Q: What does r2SCAN+rVV10 give for fcc Cu(100) covered by tetragonal BaNb4O6(001)?
A: The work of separation is 1.49 J m-2, the minimum atom–atom distance between film and substrate is 2.67 Å and the work function of BaNb4O6 minus that of Cu is -1.93 eV.